Computed values

crystal & symmetry & case & method & remark & result \\
\hline
W₂RuN & P6₃/mmc & (101̄1) face & r²SCAN & - & work function Φ 4.57 eV \\
La₄Si₄O₁₃ & P1̄ & - & r²SCAN & - & volume per atom 13.9 Å³/atom \\
KSr₇Ir₄Ta₄O₂₄ & R3 & - & r²SCAN & - & volume per atom 12.6 Å³/atom \\
LaSiCN & Cmce & - & HSE & - & volume per atom 14.0 Å³/atom \\
PbZrO₄ & P2₁ & - & r²SCAN & - & mass per unit volume 7.89 g/cm^3; energy above the lowest-energy combination of other phases 29 meV atom⁻¹; atomisation energy per atom 5.64 eV per atom \\
Mn₃SnBi & R3̄m & (0001) face & r²SCAN & - & E_surf 0.43 J/m^2 \\
Rb₂GdScO₄ & Pbcn & - & r²SCAN+rVV10 & - & bulk modulus B 97 GPa \\
CsZr₆Se₈ & P3̄ & - & r²SCAN & - & shear modulus G 37 GPa; Young's modulus E 95 GPa \\
HfTaN₃ & I4/m & no spin & r²SCAN & - & mass per unit volume 9.67 g/cm^3; atomisation energy per atom 7.17 eV per atom \\
Cs₃AuI₂ & Amm2 & (100) face & band alignment in G0W0 (on r²SCAN's bands) & about 3.0 eV more on a face of like energy; a learned potential puts a cut that couldn't be used 0.07 J/m² lower & G0W0 min(CBO, VBO) vs. Si -1.50 eV \\
Nb₃SeS₃ & P6₃/m & - & r²SCAN+rVV10 & - & mass per unit volume 5.31 g/cm^3; atomisation energy per atom 5.81 eV per atom; DOS at E_F 0.429 per eV per atom \\
Na₈La₁₀N₂S₁₇ & Cm & Vac(La) (q = 0), La-rich & r²SCAN & - & energy of formation 5.92 eV \\
K₃Sr₁₆Sm₅SbAsS₂₂ & Cm & Vac(S) (q = 0) & r²SCAN+rVV10 & 4f moments left out & total magnetic moment change ΔM upon vacancy formation 0.95 μB \\
Ba₆Sr₄Ac₂Cu₃O₆N₆ & Immm & - & r²SCAN & - & formation enthalpy -1.65 eV per atom \\
Sr₂Bi₂O₂S₃ & C2/m & - & r²SCAN & - & bulk modulus B 49 GPa \\
AgSnF₅ & C2/c & - & HSE & - & calculated minimum direct band gap 3.27 eV \\